crystal  space group  system  theory  remark  result
amorphous Si3N4 surface with 4.3 NH2 nm⁻² and 4.3 NH nm⁻²  -  dicarbonyl(cyclopentadienyl)(ethyl)ruthenium adsorbed on a full inhibitor layer of acetylacetone (enol) (bound by Hacac + NH2* → C5H7O2* + NH3; 3.4 per nm²), less one molecule per cell,, lateral cell area: 1.16 nm²  transition-state theory on HSE06-D3(BJ)//r2SCAN+rVV10  not checked against measurements; one patch of a glass that a learned potential made; the slab has a lower form; with estimated vibrations  Ea(molecular desorption, 250 °C) in the Arrhenius rate law 0.67 eV; log10(k_des/s⁻¹) for molecular desorption at 150 °C 9.9; log10(k_des/s⁻¹) for molecular desorption at 250 °C 11.5; log10(k_des/s⁻¹) for molecular desorption at 350 °C 12.5
alpha-quartz SiO2  P3221  interstitial H, net spin 1 μB at charge 0 and 0 μB at charge -1  HISS + one-dimensional multiphonon theory with HSE06 coupling  one charge is never the lowest (negative U); one vibration describes it poorly; near or past the s-wave limit, so it only shows fast capture; depends on where the coupling is taken; such values missed their lab check badly, and real capture can be far faster  σn (direct multiphonon, 300 K, q = 0) 1.9e-14 cm²
clean Mo(110)  -  surface Mo atom (bonded to 10 Mo, and to S of the adsorbate; level with the adsorbate-free surface's top heavy atom; one of 2 alike) beside reacted BuSH (split into C4H9S (on Mo) and H (on Mo)), surface coverage 0.89 nm⁻²  RPBE ΔSCF on r2SCAN+rVV10 geometries  its lab check passed, but had no case like this; other products may be lower  molybdenum 3d5/2 electron binding energy below the Fermi level after calibration against a single experimental peak 227.70 eV; ΔBE(Mo 3d5/2) vs. the substrate peak -0.19 eV
Pca2_1 Hf0.5Zr0.5O2:(Y,Ge) with 6.25% Y and 3.12% Ge on the cation sublattice and 1.56% charge-compensating V_O on the O sublattice  -  0 GPa, Zr15Hf14Y2GeO63 quasirandom supercell, single configuration  LDA  not checked against measurements  mean optical dielectric constant 5.23
regular Ge-O bond near the interface of GeO2 on Ge(001)  -  1.4 Å into the amorphous GeO2 from interface 1, total charge 0, reaction: Ge-O + HF → Ge-F + H-O  HSE06  one path at one site in one model; may include a change elsewhere in the stack; the reactants have a lower arrangement; not checked against measurements  initial-state energy relative to the isolated neutral site and gas-phase HF -0.08 eV
gaseous La(iPr-fmd)⁺  -  doublet, rearranged, cation of: (N,N'-diisopropylformamidinato)lanthanum  ωB97X-D3(BJ)  -  La-N distance (min.) 2.350 Å
gaseous Ir(O)H⁺  -  quartet, cation of: hydridooxoiridium  ωB97X-D3(BJ)  -  zero point energy (ZPE) 0.253 eV
Cu self-adatom on fcc Cu(331)  -  larger supercell (180 sites), unreconstructed surface  PBEsol  not checked against measurements  formation energy referenced to the bulk 0.32 eV
clean Ru(0001)  -  HfCl4 adsorbed on a full inhibitor layer of diethyl disulfide (bound by Et2S2 → 2 C2H5S*; 2.5 per nm²), lateral cell area: 1.57 nm²  r2SCAN+rVV10  it binds more strongly between the inhibitors; the inhibitors move aside, over an unknown barrier  shortest chlorine–ruthenium distance, from the molecule to the surface 2.58 Å; nearest-neighbor distance from the molecule's Hf to inhibitor S 2.65 Å; z(Hf, precursor) − z(top heavy atom, undisturbed layer) 0.2 Å; net Bader charge on the adsorbed molecule -0.18 e
interstitial O in amorphous InGaZnO4  -  at a site where it rests at charge 0 as a peroxide ion, with O bonded to Ga at 1.91 Å, In at 2.63 Å, and O bonded to In at 2.17 Å, In at 2.24 Å  HISS  a learned potential made the glass; not checked against measurements, and a related check on crystals missed; a single hole may be bound too weakly; one site in one model; includes a lasting rearrangement of the glass; a lower form of another sort isn't counted  charge-state transition level (-/0) under the CBM 1.01 eV; charge-state transition level (2-/-) under the CBM 2.15 eV; charge-state transition level (-/0) referenced to the VBM 2.28 eV; charge-state transition level (2-/-) referenced to the VBM 1.15 eV
clean (010)-oriented NiSi surface (Pnma convention, b shorter than a and c)  -  Al atom (in C2H6Al; bonded to H and 2 C, and to 2 Ni of the surface) of reacted AlMe3 (split into C2H6Al (on Ni and Si) and CH3 (on Si)), surface coverage 0.89 nm⁻²  r2SCAN ΔSCF on r2SCAN+rVV10 geometries  its lab check passed, but had no case like this; the thin slab distorts; the surface is metastable, as it has a lower form; its calibration, in a metal, may not carry over; other products may be lower  aluminum 2p3/2 electron binding energy below the Fermi level after calibration against a single experimental peak 72.35 eV
OH-covered monoclinic HfO2(-111) (2.3 terminal OH nm⁻², 2.3 bridging OH nm⁻²)  -  band of the rock of CH3 bonded to O (6 modes per cell) at the reacting site after the step O-H* + Hf(OMe)4 → O-Hf(OMe)3* + MeOH, lateral cell size 1.3 nm²  PBEsol  such values missed their lab check in r2SCAN+rVV10; the product may have lower forms  harmonic freq. (intensity-weighted avg.) 1148 cm⁻¹
Si–O scission (cluster: Si(CH3)(OH)2-OH, model for: low-k OSG, etchant: HF, solvent: water)  -  3 added explicit waters, c(etchant) = 1 mol/L, along the associative path  r2SCAN-D4/SMD//B3LYP-D4  this method missed its lab check; in ωB97M-V/SMD it lies below a neighboring minimum, so is no barrier from that side  ΔG(separated reactants → TS2) at 25 °C with 2 H transfers in TS2 52.4 kJ mol⁻¹; free energy at 25 °C of the third activated complex (cleavage of the Si-O bond) with the separated reactants taken as zero 28.2 kJ mol⁻¹
reaction AlCpCl* → AlCl* + (Cp)* on Al-terminated θ-CuAl2(001)  -  -  harmonic transition-state theory on rev-vdW-DF2  this method missed its lab check on barriers; no saddle was found on the path  log10 of the forward rate constant in s⁻¹ at 200 °C 10.3; log10 of the forward rate constant in s⁻¹ at 300 °C 10.6; log10 of the forward rate constant in s⁻¹ at 400 °C 10.9; log10 of the reverse rate constant in s⁻¹ at 300 °C, per site at unit coverages 10.9
clean Si(001)-(2×1) under +3.0% biaxial strain  -  reaction As (adatom) + Si (top layer) → As (top layer) + Si (adatom) (an adatom's exchange into the top layer), 2.51 nm² slab cell  r2SCAN+rVV10  not checked against measurements; a bare dimer is flat rather than buckled in some state; a structure isn't fully relaxed; its electronic state is in doubt; on this stretched face a flat dimer may be lower  net energy change on reaction, ΔE -0.33 eV
2×1-reconstructed Si(100) slab with both atoms of every dimer singly H-terminated  -  O atom (in O3Ru; bonded to Ru, and to Si of the surface) of reacted RuO4 (split into O2Ru (on Si) and 2 × O (on Si)), surface coverage 0.85 nm⁻²  PBEsol ΔSCF on r2SCAN+rVV10 geometries  its lab check passed, but had no case like this; other products may be lower  O 1s XPS peak position on a binding-energy scale zeroed at the adsorbate-free surface's vacuum level and calibrated with one measured line 534.69 eV
gaseous Co(C2H5)CpI(CO)  -  -  ωB97X-D3(BJ)  -  dipole moment 5.07 D
otherwise hydrogen-passivated Si0.5Ge0.5(001)-2×1 surface  -  band of the antisymmetric Si-H stretch of SiH3 bonded to Si (4 modes per cell) at the reacting site after the step Si2H6(g) → SiH3* + SiH3* (at the two atoms of one dimer (bare Si and bare Si)), lateral cell size 2.5 nm²  PBEsol  not checked against measurements; the product may have lower forms  out-of-plane IR intensity per cell 14 km/mol
the fcc Cu(111) / Hf-terminated CuAl2-type Hf2Si(110) junction  -  listed from the bottom up, matched at 13:3 surface cells, strained by up to 0.9%, each crystal's close-packed rows turned from the last one's by 11°  PBEsol + Landauer transport  the same calculation in r2SCAN missed its lab check on sharp joins of pure metals; an idealized interface  RA 3.64 fΩ m²; mean electron reflectance for upward incidence from the lower Cu 84.4 %; R̄ (incident from the upper Hf2Si) 42.6 %; ballistic Landauer conductance per unit area 0.1743 ×10¹⁵ S/m²
gaseous SiCl(NH2)2⁺  -  singlet, cation of: diamidochlorosilicon  ωB97X-D3(BJ)  -  Si Hirshfeld charge 0.69 e; Cl Hirshfeld charge 0.08 e; Hirshfeld partial charge of each amido group 0.11 e
gaseous ethylmethylamine (HNEtMe)  -  C atom (bonded to 3 H and N), isolated molecule  r2SCAN on r2SCAN+rVV10 geometries  -  ground-state QTAIM charge of C 0.40 e; Bader charge of C with the core hole (hole charge included) -0.73 e
wurtzite GaN  P63mc  Cr on Ga's site, charge 0, spin 3/2, about C1 symmetry  HSE06  -  total chromium spin population 2.82 electrons; total gallium spin population 0.10 electrons; total nitrogen spin population 0.09 electrons
polar orthorhombic (Pca21) ZrO2 with Y on 6.25% of the cation sites and compensating vacancies on 1.56% of the O sites  -  (111) film at +1% biaxial strain, one quasi-random Zr30Y2O63 cell, uniform polarization reversal with the polar and spacer layers swapping roles  r2SCAN+rVV10  -  average relative displacement of anions and cations on polarization reversal 0.500 Å; mean effective charge of an anion over its switching displacement -1.97 e
Ir(CO)⁺ + I + 2e⁻ channel in electron ionization of gaseous IrI(CO)  -  -  r2SCAN-D4//ωB97X-D3(BJ)  not checked against measurements; a ground state's spin is unsure  thermochemical reaction threshold ΔE(0 K) 11.18 eV